Computed values

We ran PET-MAD-S 1.6 (machine-learned potential) on Al4 As1 Ga1 N4 (I-4m2, no. 119) (-1.5% [001] uniaxial strain) and found that its average volume per atom is 12.4 Å³ per atom.